* gallium aluminum nitride Ga3AlN4 [Cm]: r²SCAN (remark: signs depend on the cell's orientation) linear electrooptic coefficient r53 (ionic term) 0.16 pm/V
* chalcopyrite CuAlSe2: r²SCAN (remark: signs depend on the cell's orientation) linear electrooptic coefficient r41 (ionic term) -0.59 pm/V, linear electrooptic coefficient r63 (ionic term) -0.46 pm/V